1. Sn4As7N (R3, no. 146): DFT-r2SCAN lowest optical phonon at the zone centre (negative if imaginary) 12.48 cm⁻¹
2. Hf2TiSe3S3 (P1, no. 1), P = 3 GPa: PET-OMAD-S+D3(BJ) (machine-learned potential) lowest optical phonon at the zone centre (negative if imaginary) 70.95 cm⁻¹